- pristine amorphous HfO2, reaction [C4H9S]* + Ru(tmm)(CO)3 → [C4H9S]Ru(tmm)(CO)2* + CO (Ru(tmm)(CO)3 = tricarbonyl(trimethylenemethane)ruthenium) at a full inhibitor layer of butanethiol (bound by BuSH → C4H9S* + H*; 0.8 per nm²), 1.19 nm² supercell: rev-vdW-DF2//r2SCAN+rVV10 (remark: not checked against measurements; one patch of a glass that a learned potential made) reaction energy to the adsorbed products, relative to the separated reactants -0.18 eV, reaction energy including product desorption, relative to the separated reactants 0.04 eV